First-principles data

formula, symmetry, system, functional, largest shift of a host atom [Å]
trigonal AlLiRb2H6, "P-3m1, trigonal", "neutral oxygen interstitial defect, 60-atom cell", HSE06 hybrid DFT, 1.041
monoclinic Zn4CdMg2O7, "Cm, monoclinic", "neutral cadmium self-interstitial, 28-atom cell", r2SCAN meta-GGA, 1.406
trigonal Cu3FrS2, "P-3m1, trigonal", "neutral oxygen interstitial defect, 36-atom cell", r2SCAN meta-GGA, 0.341
Ga3P2As, Cc, "neutral Cu interstitial, 36-atom cell", r2SCAN meta-GGA, 0.068